Simulation summary

According to r²SCAN+rVV10, a free-standing (100) film of 6 cation layers cut from polar orthorhombic (Pca21) ZrO2 (polar axis c, with 1 × (O replaced by 2 Cl) on each face per 26 Å² cell) (remark: not checked against measurements) has a mean bond length of Cl bound to 1 cation (at the surface) of 2.43 Å, a mean Bader charge of Cl bound to 1 cation (at the surface) of -0.65 e, a mean bond length of Cl bound to 2 cations (at the surface) of 2.60 Å, a mean Bader charge of Cl bound to 2 cations (at the surface) of -0.68 e, a mean bond length of O bound to 3 cations (at the surface) of 2.13 Å and a mean Bader charge of O bound to 3 cations (at the surface) of -1.27 e.
According to B3LYP-D4/C-PCM, the oxidation of the Si-Si bond in the silicon cluster model Si(OH)3-SiH3 by HOCl in aqueous solution (oxidation in a single elementary step, 1 molar etchant, 3 more waters included explicitly) (remark: this method missed its lab check) has a Gibbs energy rise at 25 °C (between the two points that set ωB97M-V's barrier) of 74.1 kJ/mol.
According to r²SCAN+rVV10, pseudomorphic Ir/Pt(111) has a biaxial misfit strain (positive if stretched) (against its own fcc (111)) of 2.4 %.
At the transition-state theory on RPBE//r²SCAN+rVV10 level, the reaction O-InMe2* + H2O → O-InMe(OH)* + CH4 (co-reactant's ligand exchange; following O-H* + InMe3 → O-InMe2* + CH4; the grafted In is bonded to one O and one OH of the surface) on low-cristobalite SiO2(101) with 4.9 single silanol groups per square nanometre (cell cross-section 1.63 nm² parallel to the surface) (remark: r2SCAN+rVV10 missed its lab check on barriers) shows a log10 of the rate of crossing the barrier in s⁻¹ (from the gas at 1 Torr, per free site, 100 °C) of -8.5, a log10 of the rate of crossing the barrier in s⁻¹ (from the gas at 1 Torr, per free site, 200 °C) of -6.2, a log10 of the rate of crossing the barrier in s⁻¹ (from the gas at 1 Torr, per free site, 300 °C) of -4.8, a log10 of the rate of crossing the barrier in s⁻¹ (from the gas at 1 Torr, per free site, 400 °C) of -3.7, a log10 of the rate constant of crossing the barrier in s⁻¹ (from the adsorbed state, 100 °C) of -1.4 and a log10 of the rate constant of crossing the barrier in s⁻¹ (from the adsorbed state, 200 °C) of 1.8.
According to HSE06-D3(BJ)//r²SCAN+rVV10, the reaction O-H* + AlCl3 → O-AlCl2* + HCl (first ligand exchange) on hydroxylated monoclinic HfO2(-111), with 2.3 terminal OH and 2.3 bridging OH per nm² (calculated in a cell of 1.31 square nanometers) (remark: not checked against measurements; other bonds change too) has an adsorption energy before reaction (negative if bound) of -3.63 eV and a reaction energy (from the separated reactants to the separated products) of -2.22 eV.
At the DFT-PBEsol level, Zn in bcc Mo at the Σ = 3 symmetric tilt boundary, GB plane (111), rotation axis [1-10] (A = 0.69 nm² per solute) (remark: only its sign in r2SCAN was checked against measurements) shows a Rice-Wang change in the work of separation per solute atom (negative if embrittling) (solute at its most stable site on either fracture surface) of -0.82 eV.
At the DFT-PBEsol level, an ordered alloy with silicon at a site fraction x = 1/8 on the germanium sublattice of germanium (Ge) (space group Fd-3m) (cell formula Ge7Si, SG P-43m, charge 0, shear plane (111), shear direction [11-2], other σij = 0) (remark: not checked against measurements; earlier instabilities weren't tested) shows an ideal shear strength (first peak of the true stress) of 4.97 GPa, an engineering shear strain at the peak stress of 24.5 % and a change in the ideal shear strength from the pure host's of 4.6 %.
According to DFT-r2SCAN, an O atom (bonded to 2 In and 1 Ga; 2.74 Å from the defect) at an O vacancy (charge 0; the missing O was bonded to 2 In and 1 Ga; nearest metals In at 1.7 Å, In at 1.8 Å, Ga at 2.2 Å, Ga at 2.9 Å and In at 3.4 Å) in low-density a-InGaZnO4 (ρ = 5.24 g/cm³) (remark: not checked against measurements; a learned potential made the glass; with the core hole its sign may differ) has an initial-state O 1s binding-energy shift (relative to its element's mean in the defect-free film) of 0.16 eV and an initial-state O 1s binding-energy shift (relative to the same atom without the defect) of -0.30 eV.
According to r²SCAN + Kubo-Greenwood on PBEsol geometries, chemical (antisite) disorder in tantalum trialuminide (Al3Ta) (space group I4/mmm) (D0_22 structure, long-range order parameter S = 0.00 (1 = ordered, 0 = random), static lattice, orientationally averaged) (remark: not checked against measurements; a cell changed shape, which a film might not allow) has a residual resistivity of 128 μΩ cm.
At the r²SCAN ΔSCF on r²SCAN+rVV10 geometries level, a C atom (bonded to H, C and S, and to Si of the surface) of intact adsorbed thiophene on pristine (010) facet of Pnma NiSi (smallest lattice constant b) (adsorbate coverage of 0.89 per nm²) (remark: not checked against measurements; the thin slab distorts; the surface is metastable, as it has a lower form) shows a core-level C 1s binding-energy shift (relative to C bonded to H, C and S in gaseous thiophene, after adding the adsorbate-free surface's work function) of -1.15 eV, an initial-state part of the C 1s shift (relative to C bonded to H, C and S in gaseous thiophene, after adding the adsorbate-free surface's work function) of 1.51 eV and a final-state (screening) part of the C 1s shift (relative to C bonded to H, C and S in gaseous thiophene, after adding the adsorbate-free surface's work function) of -2.66 eV.
At the DFT-HSE06 level, a complex of a P atom occupying a Si lattice site and an interstitial H atom in beta-silicon nitride (overall spin moment 1 μB when the defect charge is -1, 0 μB when it is -2) (remark: it has rearranged away from the named sites; one charge is never the lowest (negative U)) shows a mass-weighted displacement ΔQ between the charge states (-1/-2) of 2.11 amu^½ Å and a largest displacement of an atom between the charge states (-1/-2) of 0.26 Å.
According to DD-PBE0, a substitutional fluorine impurity (F_O) in amorphous In-Ga-Zn-O of composition In:Ga:Zn = 3:1:1 (fourfold O site in the pristine host with Zn at 2.07 Å and In at 2.12, 2.16 and 2.22 Å, EF = EC, ½F2 and ½O2 as references) (remark: a learned potential made the glass; not checked against measurements; one site in one model) has a formation energy (charge +1) of -0.54 eV.
According to LAK on r²SCAN geometries, an In atom (bonded to 6 O; 3.31 Å from the defect) at interstitial H (charge -1; as a hydroxyl; nearest metals In at 2.6 Å, In at 2.6 Å, In at 3.2 Å, Ga at 3.2 Å and In at 3.3 Å) in amorphous indium-gallium oxide (3:1 In:Ga) (remark: such values missed their lab check, which had only other elements; a learned potential made the glass; it may ionize in a larger cell; metals trap two of the electrons, and in HSE06 such forms are almost never as stable as charge +1) has a quadrupole coupling C_Q of ¹¹⁵In of 146 MHz.
According to r²SCAN+rVV10//rev-vdW-DF2, the reaction CH3O* → HCHO* + H* on Rh(211) (remark: not checked against measurements; the slab's lower magnetic state isn't used) has a reaction energy (each species adsorbed separately) of -0.11 eV.
According to rev-vdW-DF2, CH2CHCH2 adsorbed on Co/Si-terminated CoSi2(110) has a net Bader charge on the adsorbate of -0.85 e, a work function change on adsorption (one adsorbate per 1.21 nm²) of -0.52 eV and a highest harmonic wavenumber of the adsorbate of 3046 cm-1.
According to r²SCAN+rVV10, the reaction Hf(NEtMe)4 → Hf(NEtMe)3* + NEtMe* (Hf(NEtMe)4 = tetrakis(ethylmethylamido)hafnium) at a full inhibitor layer of pyridine (bound by pyridine → pyridine*; 2.5 per nm²) on clean (0001) facet of Ru (cell footprint 1.57 nm²) (remark: not checked against measurements; the inhibitors move aside, over an unknown barrier) has a reaction energy (from the separated reactants to the adsorbed products) of -0.83 eV.
According to r²SCAN+rVV10, an inhibitor layer of pinacolborane (bound by HBpin → BC6H12O2* + ½ H2) on clean (111) facet of Cu (cell footprint 1.48 nm²) (remark: this method missed its lab check on layers' densities and losses) has a reaction energy per added molecule (from 0 to 0.7 per nm²) of -0.49 eV, a reaction energy per added molecule (from 0.7 to 1.3 per nm²) of -0.57 eV, a reaction energy per added molecule (from 1.3 to 2 per nm²) of -0.52 eV, a reaction energy per added molecule (from 2 to 2.7 per nm²) of -0.51 eV and a reaction energy per added molecule (from 2.7 to 3.4 per nm²) of 2.98 eV.
According to DFT-r2SCAN, Na2CdSn (space group P63/mmc) (r²SCAN geometry) (remark: its Fermi surface is small, so slight doping could change this greatly) has a mean Fermi velocity of 3.84 ×10⁵ m/s.
According to rev-vdW-DF2, Cu(hfac)2 adsorbed on Al-terminated θ-CuAl2(001) precovered with 1.1 hfac per nm² (1.83 nm² cell, hfac: hexafluoroacetylacetonate) (remark: the surface itself rearranges; the layer rearranges into a higher form than its reference, and a lower one may exist) has a longest O-C bond length within the adsorbate of 1.49 Å, a longest C-C bond length within the adsorbate of 1.54 Å and a longest C-F bond length within the adsorbate of 1.43 Å.
According to DFT-HSE06, hydrogen interstitial defect in amorphous In-Ga-Zn oxide of metal composition In:Ga:Zn = 4:2:3 (model 3 (168 atoms/cell)) (remark: a learned potential made the glass; not checked against measurements; the RPA puts such levels lower in energy) has a transition level below conduction band (+1/-1, between each charge's most stable site, counting only the hydride at -1) of -0.62 eV and a transition level below conduction band (+1/-1, between each charge's most stable site) of -0.33 eV.
At the r²SCAN + Landauer transport level, Sc substituting for Al at the asymmetric 35.4° grain boundary (1 -4 1)/(-11 -4 5) (Σ27) in L12 Al3Sc (lowest arrangement found, 1.88 antisite atoms per nm²) (remark: this method missed its lab check on pure metals' clean boundaries; includes any change in the boundary's own structure) shows a specific resistance added to the clean boundary's of 0.101 fΩ m².
According to DFT-r2SCAN, a complex of an O atom occupying a S lattice site and a Ta atom occupying a Mo lattice site in molybdenite (molybdenum disulfide) (space group P63/mmc) (2H polytype, at the measured lattice, charge -1, Cs symmetry, atom: the defect's O, with 1 Ta and 2 Mo as neighbours) has an on-site force constant (stiffest axis, with all other atoms held) of 16.2 eV/Å², an on-site force constant (middle axis, with all other atoms held) of 13.4 eV/Å² and an on-site force constant (softest axis, with all other atoms held) of 12.7 eV/Å².
At the DFT-r2SCAN level, a Ge-centred dangling bond with Si₂Ge back-bonds near the SiO2/Si0.75Ge0.25(001) interface with Si0.75Ge0.25 at its own relaxed lattice constant (0.9 Å into the Si0.75Ge0.25 from interface 1, total charge +1, reaction: Ge-H + H on an anion → bare Ge + H2) (remark: one path at one site in one model; the same calculation in HSE06 missed its lab check) shows an energy of the transition state relative to the neutral dangling bond alone, H2 in the gas and a hole at the valence edge of Si0.75Ge0.25 of 0.87 eV and an energy of the final state relative to the neutral dangling bond alone, H2 in the gas and a hole at the valence edge of Si0.75Ge0.25 of 0.41 eV.
According to LAK on r²SCAN geometries, an O atom (bonded to 2 In and 2 Zn; 2.67 Å from the defect) at an O vacancy holding two H (charge 0; as two H on metals; the missing O was bonded to 2 In and 1 Zn; nearest metals Zn at 1.9 Å, In at 2.0 Å, In at 2.1 Å, In at 3.1 Å and In at 3.4 Å) in amorphous In-Zn oxide (In:Zn = 1:1) (remark: such values missed their lab check; a learned potential made the glass; includes a lasting rearrangement of the glass) has a quadrupole coupling C_Q of ¹⁷O of 1.10 MHz.
At the DFT-HSE06 level, a Cr atom occupying a Ga lattice site in zinc-blende gallium antimonide (space group F-43m) (each chemical potential set to the energy per atom of the pure element) (remark: an unsure finite-size correction; a hybrid suits this metal reservoir poorly; not checked against measurements) shows a formation energy with Fermi level in mid gap of 1.33 eV, a most stable charge with Fermi level in mid gap of -1 e, a formation energy with Fermi level at valence band top (charge 0) of 1.49 eV, a formation energy with Fermi level at valence band top (charge -1) of 1.77 eV and a formation energy with Fermi level at valence band top (charge -2) of 2.61 eV.
At the PBE0-D3(BJ)//ωB97X-D3(BJ) level, the gas-phase dissociative electron attachment e⁻ + MgCp(SH) → Mg(SH)⁻ + Cp (remark: not checked against measurements) shows a thermochemical threshold energy at 0 K of 2.09 eV.
According to DFT-PBEsol, monoclinic (P21/c) Hf0.5Zr0.5O2 with Lu on 6.25% of the cation sites and compensating vacancies on 1.56% of the O sites (clamped to the polar phase's (111) plane at 0% biaxial strain, in its own lowest orientation, one quasi-random Hf15Zr15Lu2O63 cell) (remark: not checked against measurements; the monoclinic phase is strongly distorted) has a mean static permittivity (at fixed strain) of 25.6, a static permittivity normal to the film (at fixed strain, with its long axis at about 55° to the film's normal, its twofold axis at about 55° to the film's normal and the normal within its acute angle) of 23.3, a mean optical permittivity of 5.05, a lowest principal static permittivity (at fixed strain) of 17.3, a middle principal static permittivity (at fixed strain) of 24.4 and a highest principal static permittivity (at fixed strain) of 35.1.
According to B2GP-PLYP-D3(BJ)//ωB97X-D3(BJ), the gas-phase dissociative ionization e⁻ + InHMe2 → InMe2 + H⁺ + 2 e⁻ (remark: not checked against measurements) has a thermochemical threshold energy at 0 K of 16.49 eV.
According to ωB97M-V//r²SCAN+rVV10, SiMe3Cl adsorbed on bare GaN(10-10) (coverage 1.01 per nm², intact) (remark: not checked against measurements; at best metastable, as a reacted form is lower in r2SCAN+rVV10) has an adsorption energy (negative if bound) of -0.96 eV.
At the r²SCAN+rVV10 level, a single Al atom on free-standing graphene with a three-atom vacancy (at its final position after adsorption) shows a Bader charge of Al of 2.34 e, a Hirshfeld moment of Al of 0.03 μB, a net spin moment of 1 μB and a shortest Al-C distance of 1.87 Å.
At the DFT-PBEsol level, perovskite-type SrTiO3 in which hafnium replaces 1 of the titanium atoms in 8 formula units (stress-free, space group R3) (remark: not checked against measurements) shows a lowest zone-center optical phonon (40-atom cell, no LO-TO splitting) of 58 cm-1 and a highest zone-center optical phonon (40-atom cell, no LO-TO splitting) of 837 cm-1.
According to transition-state theory on r²SCAN+rVV10, the reaction Si-C + H2O → Si-OH + H-C of one molecule with one Si-C bond in amorphous SiOC (9 at.% C, no H, modeled as Si42C10O64) (at one bond of length 1.94 Å chosen for a low saddle-point energy, nearest neighbours 3 O and 1 C for the attacked Si and 4 Si for the leaving C (at 106°, 110° and 114° relative to the bond)) (remark: not checked against measurements; the glass is a bond-switching model; no tunnelling or back reaction) has a log10 of the prefactor in s⁻¹ (including the zero-point term, 900 °C) of 11.5.